Simulation summary

1. KCaSbI6 (space group P312), (11-20) surface, 11.8 Å film: HSE06 hybrid DFT mean distance to the nearest neighbour 3.024 Å, distance between the film's outermost nuclei 11.20 Å, shortest distance between two atoms 2.822 Å
2. La4Ca3(101) surface (space group I4/mmm), 7.4 Å film: r2SCAN meta-GGA mean distance to the nearest neighbour 3.567 Å, distance between the film's outermost nuclei 6.338 Å, shortest distance between two atoms 3.267 Å
3. HgAsP(11-20) surface (space group R3m), 5.1 Å film: DFT (PBEsol) mean distance to the nearest neighbour 2.564 Å, distance between the film's outermost nuclei 3.138 Å, shortest distance between two atoms 2.243 Å
4. LaBa2O3(010) surface (space group Immm), 10.6 Å film: r2SCAN meta-GGA mean distance to the nearest neighbour 2.502 Å, distance between the film's outermost nuclei 8.329 Å, shortest distance between two atoms 2.320 Å
5. InCuSTe(010) surface (space group Cc), 8.2 Å film: HSE06 hybrid DFT mean distance to the nearest neighbour 2.408 Å, distance between the film's outermost nuclei 6.701 Å, shortest distance between two atoms 2.240 Å
6. GaAg2SrS4(100) surface (space group I-42m), 13.5 Å film: r2SCAN meta-GGA mean distance to the nearest neighbour 2.417 Å, distance between the film's outermost nuclei 12.85 Å, shortest distance between two atoms 2.257 Å
7. RhFeTi4(110) surface (space group P4/mmm), 8.5 Å film: r2SCAN meta-GGA mean distance to the nearest neighbour 2.504 Å, distance between the film's outermost nuclei 6.397 Å, shortest distance between two atoms 2.402 Å
8. Cu2Ag3Co(11-20) surface (space group P3m1), 6.8 Å film: r2SCAN meta-GGA mean distance to the nearest neighbour 2.534 Å, distance between the film's outermost nuclei 5.783 Å, shortest distance between two atoms 2.256 Å
9. ZnMoNb2(110) surface (space group P4/mmm), 4.6 Å film: r2SCAN meta-GGA mean distance to the nearest neighbour 2.607 Å, distance between the film's outermost nuclei 2.981 Å, shortest distance between two atoms 2.536 Å
10. Ir3Mo(10-10) surface (space group P63/mmc), 14.2 Å film: r2SCAN meta-GGA mean distance to the nearest neighbour 2.677 Å, distance between the film's outermost nuclei 12.45 Å, shortest distance between two atoms 2.643 Å
11. Au2InSb(100) surface (space group Pmmn), 6.6 Å film: DFT (PBEsol) mean distance to the nearest neighbour 2.758 Å, distance between the film's outermost nuclei 4.602 Å, shortest distance between two atoms 2.718 Å
12. RhFeS4(010) surface (space group P21/c), 8.2 Å film: DFT (PBEsol) mean distance to the nearest neighbour 2.183 Å, distance between the film's outermost nuclei 6.726 Å, shortest distance between two atoms 2.099 Å
13. Al4FeSc2Ge2(101) surface (space group I4/mmm), 7.8 Å film: r2SCAN meta-GGA mean distance to the nearest neighbour 2.532 Å, distance between the film's outermost nuclei 7.119 Å, shortest distance between two atoms 2.367 Å
14. half-Heusler HfPtPb (space group F-43m), (110) surface, 11.3 Å film: r2SCAN meta-GGA mean distance to the nearest neighbour 2.736 Å, distance between the film's outermost nuclei 9.931 Å, shortest distance between two atoms 2.595 Å
15. Sc3AuO6 (space group P-1), (100) surface, 12.7 Å film: HSE06 hybrid DFT mean distance to the nearest neighbour 1.996 Å, distance between the film's outermost nuclei 12.27 Å, shortest distance between two atoms 1.893 Å
16. NiFe2Mn(11-20) surface (space group R-3m), 6.1 Å film: DFT (PBEsol) (remark: doubtful) mean distance to the nearest neighbour 2.402 Å, distance between the film's outermost nuclei 5.009 Å, shortest distance between two atoms 2.373 Å